Computed values

Q: What does TASK give for extra O atom at an interstitial site near the SiO₂/Si₃N₄ interface (host a-Si₃N₄, depth from interface 1: 3.2 Å, bonded neighbors: 2 Si at q = 0, 2 Si at q = -2) (remark: one site in one model; shallow levels aren't counted; probably a metastable form)?
A: The q(E_F = E_CBM), a-Si₃N₄ is -2 e.